Simulation summary

the reaction MoH2Cp2* → MoH2(cyclo[CCHCHCHCH])(Cp)* + H* on Mo(110) by optB88-vdW//rev-vdW-DF2 (remark: the same calculation in rev-vdW-DF2 missed its lab check; it probably has a faster way to split) → Ea,app (from the gas-phase reactant) -3.40 eV
surface reaction BH2F_ads → BH2_ads + F_ads on single-crystal Ir(100) by r²SCAN+rVV10//rev-vdW-DF2 (remark: the same calculation in rev-vdW-DF2 missed its lab check; the path may rise further; only an estimate, as no saddle converged; a reactant or product has no intact minimum; further bonds break past the saddle) → Ea,app (from the gas-phase reactant) -0.18 eV